Simulation summary

[TASK] near-interface oxygen vacancy in a-Hf₀.₅Zr₀.₅O₂/a-SiO₂, distance to interface 1 = 2.7 Å, in a-Hf₀.₅Zr₀.₅O₂, nearest neighbors 2 × Hf, 1 × Zr (remark: one site in one model; a metastable level in HSE06; includes a wider rearrangement of the stack; not converged with the cell's size; the same calculation in HSE06 missed its lab check): (+1/0) charge transition level above the a-Hf₀.₅Zr₀.₅O₂ VBM = 3.95 eV